First-principles data

| compound | symmetry | case | functional | ground-state partial charge on hafnium from Bader analysis [e] | defect-induced change in the Bader charge on hafnium [e] |
|---|---|---|---|---|---|
| monoclinic HfO2 | P21/c | interstitial N next to interstitial N, charge 0, atom: Hf with 7 O at 2.09 to 2.26 Å and 2 N at 2.26 to 2.72 Å, 2.3 Å from the defect | r2SCAN meta-GGA | 2.64 | -0.01 |